Simulation summary

Compound & Space group & Case & Functional & Remark & Result \\
\hline
reaction C2H2* → 2 CH* on Al/Co-terminated CoAl(110) precovered with 4.4 CO per nm² & - & surface cell area 0.91 nm² & RPBE//rev-vdW-DF2 & - & activation barrier from the adsorbed reactant 1.93 eV; reverse activation barrier from the separately adsorbed products 1.15 eV; energy of the transition state less that on the clean surface, both relative to the gas 0.41 eV \\
Be-Si co-doped wurtzite AlN with 8.33% Be and 8.33% Si on the cation sites & - & 0 GPa, one Al40Be4Si4N48 quasirandom supercell, spatially uniform +P to −P switching through P6_3/mmc & r2SCAN meta-GGA & not checked against measurements & switching barrier 250.5 meV per formula unit; energy of the reversed state relative to the start, with the dopants left in place -2.2 meV per formula unit; spontaneous polarization (half the charge switched along c) 137.5 μC/cm² \\
a-In–Ga–Zn–O with cation ratio In:Ga:Zn = 1:3:2 & - & O atom (neighbours Ga at 1.86 Å (which has 4 O), Zn at 1.94 Å (4 O), In at 2.14 Å (5 O)), defect-free quenched configuration #5, spectral broadening 1 eV, measured ZnO peak used as the energy calibration standard & r2SCAN with a full core hole & such values missed their lab check; a learned potential made the glass & onset of the O K-edge absorption (where the cross-section reaches 0.25 Mb) 532.02 eV; centroid of the O K-edge absorption (over 528 to 548 eV) 538.40 eV; peak energy of the O K-edge absorption (1st of 3 peaks) 533.5 eV; peak energy of the O K-edge absorption (2nd of 3 peaks) 538.0 eV; peak energy of the O K-edge absorption (3rd of 3 peaks) 544.0 eV \\
bare Mo(110) surface & - & band of the antisymmetric Mo-O stretch of O bonded to C and three Mo (mixed with the skeletal bend at Mo bonded to 10 Mo and O; one mode per cell) at the reacting site before the step OMe* + H* → MeOH (earlier: MeOH dissociates at a bond to H), cell area 1.1 nm² & r2SCAN+rVV10 & not checked against measurements & infrared intensity (per cell, field normal to the surface) 0.0 km/mol \\
ZrSiO4 & I41/amd, tetragonal & vacant oxygen site adjacent to zirconium-site lanthanum, charge 0, spin 1/2, about Cs symmetry, nucleus: Zr with 8 O at 2.10 to 2.28 Å, 3.64 Å from the atom with the most spin & DD-PBE0 on HSE06 geometries & this charge is never the stable one; the isotropic part is numerically unsure by about 3 MHz; the isotropic part lacks core polarization & isotropic ⁹¹Zr hyperfine coupling a -15.8 MHz \\
the reaction CH3CH(CH3)OH* → CH3C(CH3)OH* + H* on Ru(0001) precovered with 2.0 CH2CHCHCH2 per nm² & - & 1.02 nm² cell & harmonic transition-state theory on rev-vdW-DF2 & this method missed its lab check on clean surfaces' barriers; any barrier to entering the layer is left out; may be too fast, as any rise to the separated fragments isn't counted & log10 of the reaction probability per collision from the gas (300 °C, if the layer doesn't block it) -5.5 \\
NbP & I41md, tetragonal & unsupported (100) film with a thickness of 0.67 nm, made, thickness: 4 atomic layers, top-side adsorbate: ordered O at 2.6 atoms/nm², temperature: 300 K, transport direction: [010] & PBEsol + non-self-consistent spin-orbit coupling on rescaled r2SCAN geometries & not checked against measurements; functionals differ widely on its moments & ballistic conductance per width (Fermi level shifted by -0.2 eV) 3.32 G₀/nm; ballistic conductance per width (Fermi level shifted by -0.1 eV) 2.67 G₀/nm; ballistic conductance per width (Fermi level shifted by +0.1 eV) 2.86 G₀/nm; ballistic conductance per width (Fermi level shifted by +0.2 eV) 3.13 G₀/nm \\
monoclinic HfO2 & P21/c, monoclinic & hafnium-site silicon adjacent to hafnium-site silicon, charge -1, spin 1/2, about C1 symmetry, nucleus: Hf with 7 O at 2.04 to 2.23 Å, 3.46 Å from the atom with the most spin & HSE06 hybrid DFT & this charge is never the stable one; the isotropic part lacks core polarization & principal ¹⁷⁷Hf hyperfine value (smallest in size) 10.6 MHz; principal ¹⁷⁷Hf hyperfine value (middle in size) 10.8 MHz; principal ¹⁷⁷Hf hyperfine value (largest in size) 13.3 MHz \\
strontium-doped Hf0.5Zr0.5O2, monoclinic P21/c polymorph, 3.12% cation-site substitution, 1.56% of O sites vacant as compensation & - & lattice-matched to the polar phase's (001) plane under -3% biaxial strain, own minimum-energy orientation, cation disorder from a single Zr16Hf15SrO63 SQS & r2SCAN meta-GGA & not checked against measurements & calculated band gap (counting any defect levels) 4.33 eV \\
amorphous WO3 & - & reaction W-O + H2S → W-SH + H-O of one molecule with one W-O bond, at one 1.94 Å bond picked for a low transition state, with the attacked W bonded to 5 O, and the leaving O to 2 W at an angle of 105° to the bond & r2SCAN+rVV10 & not checked against measurements; a learned potential made the glass; other bonds change too; its cells are open ones, with large voids; the search is unsure in glasses with a metal; counted from a lower form of the glass & energy of the molecule beside the bond before it reacts (relative to the free gas and the empty glass) -0.93 eV \\
cubic BAs & F-43m, cubic & boron-site vanadium, net spin moment: 2 μB for charge 0, 3 μB for charge -1, metastable defect configuration for charge -1 & HISS & - & mass-weighted displacement ΔQ between the charge states (0/-1) 2.90 amu^½ Å; largest displacement of an atom between the charge states (0/-1) 0.23 Å \\
BPSG with an atomic ratio B:P:Si = 3:2:14 (modeled as Si28B6P4O75) & - & reaction B-O + HBr → B-Br + H-O of one molecule with one B-O bond, at one 1.35 Å bond picked for a low product, with the attacked B bonded to 3 O, and the leaving O to 1 B and 1 Si at an angle of 134° to the bond, with the molecule beside it, before it reacts & r2SCAN+rVV10 & the glass is a bond-switching model & distance from the attacked B to the leaving O 1.35 Å; distance from the attacked B to the molecule's Br 3.07 Å; distance from the molecule's Br to the transferred H 1.45 Å; distance from the leaving O to the transferred H 3.86 Å \\
the reaction SiH2I2* → SiHI2* + H* on Si-terminated NiSi2(111) precovered with 5.2 CH2CHCH2 per nm² & - & 1.15 nm² cell & rev-vdW-DF2 & this method missed its lab check on clean surfaces' barriers; the surface itself rearranges; the layer has a lower arrangement that the search missed; the search may have missed a lower arrangement of the layer; the barrier may be too low, as DFT didn't follow the whole path & activation barrier from the adsorbed reactant 1.21 eV \\
CaF2 & Fm-3m, cubic & interstitial platinum & HSE06 hybrid DFT & a lower state may be missing; spin-orbit coupling matters here, and is left out; less sure for a partly filled d or f shell; the host's gap may be too narrow; this method missed its lab check & transition level above valence band (+2/+1) 3.85 eV; transition level below conduction band (+2/+1) 5.59 eV; transition level above valence band (+1/0) 4.76 eV; transition level below conduction band (+1/0) 4.68 eV; transition level above valence band (0/-2) 6.60 eV; transition level below conduction band (0/-2) 2.84 eV \\
gaseous ZnMe2(OMe2) & - & name: (dimethyl ether)dimethylzinc & G0W0@ωB97X-D3(BJ)//ωB97X-D3(BJ) & not checked against measurements & binding energy of occupied level 14 (counted from the highest, with levels of like energy grouped) 21.3 eV; binding energy of occupied level 15 (counted from the highest, with levels of like energy grouped) 21.9 eV; binding energy of occupied level 16 (counted from the highest, with levels of like energy grouped) 24.1 eV; binding energy of occupied level 17 (counted from the highest, with levels of like energy grouped) 32.6 eV \\
O interstitial close to the Si(110)/SiO2 interface & - & depth 5.7 Å in a-SiO2 from interface 2, q = 0: 1 H and 1 O neighbours, q = -2: 1 H and 1 Si neighbours & r2SCAN meta-GGA & one site in one model; the defect moves or rebonds away from this site; not converged with the cell's size; the same calculation in HSE06 missed its lab check & transition level above valence band of Si (0/-2) 0.25 eV \\